β-ZrF4 (-111) surface, top Zr atom (originally bonded to 6 F) carrying 4 OCH3 (the surface has 4 F fewer), 1.80 nm² cell by r2SCAN+rVV10 (remark: a state may be metastable) -> q_Bader(Zr) 2.74 e, total Bader charge on the ligands -2.42 e, outward displacement of the Zr atom 0.03 Å, minimum Zr-surface bond length 2.08 Å, residual coordination number of the Zr atom to the surface 2
F-covered monoclinic ZrO2(-111), 18.0 F atoms/nm², top Zr atom (originally bonded to 6 F; already out on the surface, 6.4 Å from its lattice site) carrying 3 NMe2 (the surface has 3 F fewer), in a rebuilt form of the surface, 1.33 nm² cell by r2SCAN+rVV10 (remark: the surface has many rebuilt forms, and lower ones may exist; the surface is metastable, as it has a lower form) -> q_Bader(Zr) 2.45 e, total Bader charge on the ligands -1.55 e, outward displacement of the Zr atom 0.11 Å, minimum Zr-surface bond length 2.31 Å, residual coordination number of the Zr atom to the surface 3